{"formula": "TaIrAl", "sg": "I4mm", "xc": "GGA-PBEsol", "c13 [GPa]": 173.7, "c33 [GPa]": 282.7, "c44 [GPa]": 152.7, "ħω_p (directional average) [eV]": 4.574, "unscreened plasma energy in the basal plane [eV]": 4.226, "Drude plasma frequency for light polarized along c [eV]": 5.201}
{"formula": "BaAs₂P", "sg": "C2/m", "xc": "HISS", "mean atomic volume [Å³/atom]": 26.8}